With r2SCAN meta-GGA, we obtain for Co6PdPt [Fm-3m, no. 225] a formation energy per atom of -0.02 eV per atom.

Calculations on LaYb2N3 [P2_1/m, no. 11] with r2SCAN meta-GGA yield a formation energy per atom of -1.48 eV per atom.

Calculations on LuMgTiH7 [P-1, no. 2] with r²SCAN+rVV10 yield a formation energy per atom of -0.49 eV per atom.

Calculations on Ba2NiRuTe6 [P-1, no. 2] with r2SCAN meta-GGA yield a formation energy per atom of -0.90 eV per atom.